First-principles data

At the r²SCAN ΔSCF on r²SCAN+rVV10 geometries level, a surface Ru atom (bonded to 6 Al and 4 Ru, and to Cl of the adsorbate; 0.2 Å above the adsorbate-free surface's top heavy atom; one of 4 alike) beside intact adsorbed NbCl5 on pristine RuAl(110) (coverage 1.00 per nm²) (remark: its lab check passed, but had no case like this; at best metastable, as a reacted form is lower) shows a Ru 3d5/2 binding energy shift relative to the substrate peak of 0.28 eV, an initial-state contribution to the Ru 3d5/2 core-level shift relative to the substrate peak of 0.39 eV and a final-state (screening) contribution to the Ru 3d5/2 binding energy shift from the substrate line of -0.11 eV.